According to r2SCAN, delafossite CuAlO2 (R-3m) (+1.5% biaxial strain in the (10-10) plane) has a strain energy per atom of 6.486 meV atom⁻¹ and an average in-plane stress (tensile positive) of 7.096 GPa. At the PET-OMat-S (machine-learned potential) level, Ti6Nb2VZn3 (Cmmm, no. 65) ((001) biaxial strain, ε∥ = +2.4%, ε⊥ = 0) (remark: without LO-TO splitting) shows a top zone-centre optical mode of 225 cm-1.